First-principles data

formula  space group  system  functional  remark  result
pseudomorphic Au/Ru(0001)  -  -  RPBE  the same calculation in r2SCAN+rVV10 missed its lab check on wetting; a layer relaxed to another structure in this method  differential formation energy per atom of monolayer 3 (reference: unstrained bulk metal) 0.13 eV
freestanding (100)-oriented HfO2 thin film 6 cation layers thick, cut from the ferroelectric orthorhombic Pca2_1 phase  -  polar axis c, 1×2 cell, bare, doped with 1 Si for Hf per 51 Å² cell, dopants in the second cation layer  r2SCAN on r2SCAN+rVV10 geometries  the same calculation in r2SCAN+rVV10 missed its lab check; the doped film is only metastable; includes the doped film's leaving its phase with the dopants in the middle  energy change on moving Si from the middle of the film to this site (negative if favorable) -0.056 eV per Si
amorphous multicomponent oxide with In, Ga and Zn cations in a mole ratio of 5:1:6  -  O atom (bonded to 4 Zn; 2.91 Å from the defect) at an O vacancy holding one H (charge -1; as H on metal; the missing O was bonded to 2 In and 2 Zn; nearest metals In at 1.6 Å, In at 1.9 Å, In at 2.5 Å, Zn at 2.5 Å and Zn at 2.8 Å)  r2SCAN  not checked against measurements; a learned potential made the glass; it may ionize in a larger cell; metals trap two of the electrons, and in HSE06 such forms are almost never as stable as charge +1; includes a lasting rearrangement of the glass; without the cell's charged background, about 0.2 eV higher per unit of positive charge; with the core hole its sign may differ  initial-state O 1s binding energy relative to the average for oxygen in the defect-free film 0.03 eV; change in the atom's initial-state O 1s binding energy on introducing the defect 0.16 eV
sublimation Zn2(C10H14NO)2(Et)2(s) → Zn2(C10H14NO)2(Et)2(g) (C10H14NO has SMILES Cc1cccc(CC(C)(C)[O-])n1)  -  molecular crystal, space group P1, 1 formula unit per primitive cell  r2SCAN-D4//rev-vdW-DF2  the same calculation in rev-vdW-DF2 missed its lab check on differences between like compounds  magnitude of the static lattice energy (vibrations neglected) 155.1 kJ/mol; approximate solid-to-gas enthalpy change at 298 K (static energy change − 2RT) 150.1 kJ/mol; ΔE_disp (D4 part of the static sublimation energy) 101.4 kJ/mol
amorphous multicomponent oxide with In, Ga and Zn cations in a mole ratio of 1:2:1  -  O atom (bonded to 1 Ga and 2 Zn; 3.11 Å from the defect) at an O vacancy (charge +2; the missing O was bonded to 2 Ga and 1 Zn; nearest metals Zn at 2.2 Å, Ga at 2.3 Å, Ga at 2.6 Å, Zn at 3.3 Å and Zn at 3.5 Å)  r2SCAN  such values missed their lab check; a learned potential made the glass  ¹⁷O quadrupolar coupling constant C_Q 3.94 MHz; quadrupolar asymmetry parameter ηQ 0.34
stepped Si(001)-(2×1) with rebonded SB steps, H-terminated except at the reaction site  -  reaction H2S(g) → SH* + H* (dissociative adsorption) at two neighbouring rebonded atoms at a step's foot (bare Si and bare Si), lateral cell area of 4.73 nm²  r2SCAN+rVV10  the saddle may be that of another motion  zero-point vibrational energy (ZPVE) correction to the barrier height, measured from the adsorbed state -0.01 eV; zero-point vibrational contribution to the energy of the activated complex, relative to the separated reactants 0.07 eV
Cu  Fm-3m  free-standing 1.86 nm thick (111) film, 9 atomic layers, with 9 N atoms/nm² adsorbed in an ordered layer on the top face, 300 K, current along [1-21]  r2SCAN  not checked against measurements; the adsorbed layer is unstable against desorbing as molecules  ballistic conductance per unit width G/W 21.1 G₀/nm; ballistic conductance per unit cross-sectional area 0.880 ×10¹⁵ S/m²; bulk-normalized ballistic conductance per area 0.780; relative conductivity σ/σ_bulk (constant-τ approximation, same τ for both) 0.554; G_bal/G_bal,clean along the same crystal direction 0.799
clean Ru(0001)  -  TiCl4 adsorbed on a full inhibitor layer of acetylacetone (enol) (bound by Hacac → C5H7O2* + ½ H2; 2.5 per nm²), slab cell with a surface area of 1.57 nm²  rev-vdW-DF2//r2SCAN+rVV10  not checked against measurements  molecular E_ads, negative for exothermic adsorption -0.66 eV
the gas-phase addition MoOCl4 + H2 → MoH(OH)Cl4  -  -  ωB97X-D3(BJ)  -  ΔS_rxn at 298 K and 1 bar -109.9 J/(mol K); ZPE contribution to the enthalpy of reaction 25.2 kJ/mol
Zn(OH)(H2O)2-OSn(OH)3 in water  -  unreacted, with the bond to be attacked shown as a dash  B3LYP-D4/C-PCM  -  distance between the central Zn and the leaving O 1.940 Å
amorphous multicomponent oxide with In, Ga and Zn cations in a mole ratio of 1:4:1  -  Ga atom (bonded to 5 O; to 6 O without the defect; 2.25 Å from the defect) at an O vacancy (charge 0; the missing O was bonded to 3 Ga; nearest metals Ga at 1.5 Å, Ga at 1.7 Å, Ga at 2.3 Å, Ga at 3.1 Å and Zn at 3.1 Å)  HSE06 on r2SCAN geometries  such values missed their lab check; a learned potential made the glass  ⁷¹Ga C_Q -26.8 MHz
a-Si3N4 surface bearing 4.3 NH2 groups and 4.3 NH groups per nm²  -  reaction [C11H19O2]* + Mo(CO)6 → [C11H19O2]Mo(CO)5* + CO at a full inhibitor layer of 2,2,6,6-tetramethyl-3,5-heptanedione (enol) (bound by Hthd + NH2* → C11H19O2* + NH3; 1.7 per nm²), less one molecule per cell,, slab cell with a surface area of 1.16 nm²  rev-vdW-DF2//r2SCAN+rVV10  not checked against measurements; its edge-sharing tetrahedra may be unusually reactive; one patch of a glass that a learned potential made; the reference layer relaxed to a lower form; the slab has a lower form  transition-state energy relative to the separated reactants 1.10 eV; activation barrier from the adsorbed state 1.62 eV; reaction energy from the separated reactants to the adsorbed products 0.53 eV; reaction energy between isolated reactants and isolated products 0.81 eV